{"compound": "amorphous Al2O3 with 7.2 OH per nm²", "system": "Zr atom (in C8H25N4Zr; bonded to 4 N, and to 2 O of the surface) of reacted Zr(NMe2)4 (turned into C8H25N4Zr (with H from the slab, on O)), coverage 0.45 per nm²", "method": "HSE06 ΔSCF on r2SCAN+rVV10 geometries", "remark": "not checked against measurements; one small patch, and a learned potential made the glass; the surface is metastable, as it has a lower form; other products may be lower; less sure for a transition metal in a compound", "Zr 3d5/2 binding energy shift referenced to Zr bonded to 4 N in gas-phase tetrakis(dimethylamido)zirconium [eV]": 0.17}
{"compound": "ZrO2(-111) (monoclinic, hydroxylated, bridging OH at 4.5 nm⁻²)", "system": "surface Zr atom (bonded to 6 O, and to I of the adsorbate; 1.5 Å below the adsorbate-free surface's top heavy atom) beside intact adsorbed SiH2I2, areal coverage of 0.75 per square nanometer", "method": "r2SCAN ΔSCF on r2SCAN+rVV10 geometries", "remark": "its lab check passed, but had no case like this; at best metastable, as a reacted form is lower; a bond of the surface opens; less sure for a transition metal in a compound", "zirconium 3d5/2 core-electron binding energy shift (ΔCEBE) from the same level in the substrate [eV]": 0.06, "Zr 3d5/2 core-level shift excluding final-state screening, relative to the same line of the substrate [eV]": 0.09, "final-state contribution to the Zr 3d5/2 core-level shift relative to the substrate peak [eV]": -0.03}
{"compound": "Si0.5Ge0.5(100)-(2×1), with one H on each dimer atom", "system": "Zr atom (in C9H17N2Zr; bonded to 2 N and 5 C, and to Si of the surface) of the adsorbed product of the step Si-H* + ZrCp(NMe2)3 → Si-Zr(C5H5)(NMe2)2* + HNMe2, coverage 0.82 per nm²", "method": "PBEsol ΔSCF on r2SCAN+rVV10 geometries", "remark": "not checked against measurements; one random arrangement of the alloy; the product may have lower forms; less sure for a transition metal in a compound", "Zr 3d5/2 core-level shift (CLS) vs. gas-phase CpZr(NMe2)3 Zr bonded to 3 N and 5 C [eV]": -0.28}
{"compound": "OH-terminated α-cristobalite SiO2(101) bearing 4.9 single Si–OH groups per square nanometer", "system": "Zr atom (in C9H24N3O3Zr; bonded to 3 N, and to 2 O of the surface) of the adsorbed product of the step O-Zr(NEtMe)3* + O3 → O-Zr(NEtMe)2(NMeCHMe-OOOH)* (earlier: Zr(NEtMe)4 binds at O-H and loses NEtMe as HNEtMe), areal coverage of 0.61 per square nanometer", "method": "r2SCAN ΔSCF on r2SCAN+rVV10 geometries", "remark": "not checked against measurements; the product may have lower forms; less sure for a transition metal in a compound", "core-level Zr 3d5/2 binding-energy shift (relative to Zr bonded to 4 N in gaseous Zr(NEtMe)4) [eV]": 0.84, "initial-state part of the Zr 3d5/2 shift (relative to Zr bonded to 4 N in gaseous Zr(NEtMe)4) [eV]": 1.25, "final-state (screening) part of the Zr 3d5/2 shift (relative to Zr bonded to 4 N in gaseous Zr(NEtMe)4) [eV]": -0.41}
{"compound": "fluorinated monoclinic HfO2(001) surface with 7.6 bridging F atoms per nm²", "system": "Zr atom (bonded to 4 Cl, and to O and F of the surface) of intact adsorbed ZrCl4, areal coverage of 0.95 per square nanometer", "method": "HSE06 ΔSCF on r2SCAN+rVV10 geometries", "remark": "not checked against measurements; one of several forms of this termination; the surface is metastable, as it has a lower form; less sure for a transition metal in a compound", "Zr 3d5/2 XPS peak shift in binding energy, referenced to Zr with 4 bonded Cl neighbours in ZrCl4 vapour [eV]": -1.06}